Computed values

Crystal, Symmetry, Case, Theory, Result, observed
germanium monosulfide, -, two-dimensional structure, DFT (LDA), electron affinity 3.88 eV, -
CsBa2AsBr2, P-6m2, -1.5% biaxial strain in the (0001) plane, DFT (PBE), energy difference ΔE with respect to the unstrained lattice 2.669 meV atom⁻¹; average in-plane stress (σxx + σyy)/2 (tensile > 0) -0.687 GPa, -
AlMoN2, P-3m1, -, DFT (LDA), volume per atom 9.0 Å³/atom, -
Pt5Ge2Si3, C2/m, -, DFT (PBEsol), formation enthalpy -0.41 eV per atom, -
YScPt2Ga10, Pmmm, -, DFT (PBEsol), density of states within about 0.4 eV of the Fermi energy 0.338 states/eV per atom, -
BaSr2Ru3O9, P4/mmm, -, DFT (PBE), net spin moment 0.34 μB per atom, -
greenockite (cadmium sulphide), -, at 3 GPa, HSE06@PBE, theoretical minimum vertical band gap 2.130 eV, CdS (P63mc) at ambient pressure: band gap = 2.42 eV (bulk)
SnSi5C6, C2, at 15 GPa, DFT (PBEsol), volume per atom 10.5 Å³/atom, -